DFT results

| Compound | Symmetry | System | Functional | Remark | Total net spin on carbon atoms [electrons] | Total net spin on oxygen atoms [electrons] | Total net spin on silicon atoms [electrons] |
|---|---|---|---|---|---|---|---|
| 4H-CSi | - | nearest-neighbor O_C–Vac_Si pair, 4H stacking, Q = 0 e, electron spin 1, lattice positions C (hexagonal) and Si (quasi-cubic), symmetry ≈ Cs | PBEsol on HSE06 geometries | - | 1.80 | 0.01 | 0.19 |
| α-quartz O₂Si | P3₂21, #154 | nearest-neighbor C_O–C_O pair, q = +1, S = 1/2, approximately C1 symmetry | r²SCAN on HSE06 geometries | this charge is never the stable one | 0.55 | 0.16 | 0.29 |